Computed values

The initial uptake of bis(cyclopentadienyl)dimethylhafnium with no inhibitor on bare cobalt(0001) versus amorphous SiO$_{2}$, OH coverage 4.1 nm⁻² (precursor at 10 Pa) was studied in transition-state theory on r2SCAN+rVV10 (no better than guessing on published processes) (remark: this method missed its lab check on sticking probabilities; first steps on ideal surfaces, not a film's selectivity; one patch of a glass that a learned potential made; the slab has a lower form; this approach missed its lab check on selectivity; uptake on Co(0001) may be too high), where its decadic logarithm of the uptake rate ratio r(Co(0001))/r(SiO$_{2}$) at 150 °C equals 0.0, its decadic logarithm of the uptake rate ratio r(Co(0001))/r(SiO$_{2}$) at 250 °C equals 0.0 and its decadic logarithm of the uptake rate ratio r(Co(0001))/r(SiO$_{2}$) at 350 °C equals 0.3.